r2SCAN predicts that CaTiIr2Ge (I-4m2) has a D(E) averaged from about 0.4 eV below to about 0.4 eV above EF of 0.641 states/eV per atom.
HSE06 gives Ta2RuCoSi2 (R-3m) a theoretical bandgap of 0.00 eV.
LDA predicts that Sb_Nb (3-fold site) in hexagonal perovskite Ba5Nb4O15 (on 1 of 4 sublattice sites) (remark: doubtful: it includes the strain energy of another functional's geometry) has an energy of substitution of 5.55 eV.
r2SCAN+D3(BJ) predicts that neutral V_Ti in Hf2TiTe6 (P-3m1) (cell size N_atoms = 36) (remark: doubtful: the average over energy may be far from the value at the Fermi level itself, and can even change the other way) has a D(E) averaged from about 0.4 eV below to about 0.4 eV above EF of 0.297 states/eV per atom.